Computed values

[PBEsol on HSE06 geometries] wurtzite GaN (space group P63mc), interstitial Fe, charge +2, spin 2, about Cs symmetry, nucleus: Fe with 3 N at 1.93 to 2.08 Å and 6 Ga at 2.31 to 2.60 Å, part of the defect and with the most spin (remark: transition-metal guests' couplings missed their lab check; the orbital term is left out, and may be large): isotropic ⁵⁷Fe hyperfine coupling constant A_iso = -12.3 MHz, anisotropic ⁵⁷Fe hyperfine coupling constant b (A∥ = a + 2b) = 4.34 MHz
[PBEsol on HSE06 geometries] 4H-silicon carbide, Fe interstitial, 4H polytype, charge 0, spin 1, about C3v symmetry, nucleus: Fe with 4 C at 1.83 to 2.05 Å and 6 Si at 2.21 to 2.33 Å, part of the defect and with the most spin (remark: transition-metal guests' couplings missed their lab check; the orbital term is left out, and may be large): isotropic ⁵⁷Fe hyperfine coupling constant A_iso = -10.4 MHz, anisotropic ⁵⁷Fe hyperfine coupling constant b (A∥ = a + 2b) = 3.77 MHz
[HSE06 hybrid DFT] diamond cubic Si (space group Fd-3m), Zn on Si's site next to interstitial Fe, charge -1, spin 3/2, about C3v symmetry, nucleus: Fe with 1 Zn at 2.46 Å and 9 Si at 2.46 to 2.81 Å, part of the defect and with the most spin (remark: transition-metal guests' couplings missed their lab check; the orbital term is left out, and may be large): isotropic ⁵⁷Fe hyperfine coupling constant A_iso = -14.0 MHz, anisotropic ⁵⁷Fe hyperfine coupling constant b (A∥ = a + 2b) = 3.49 MHz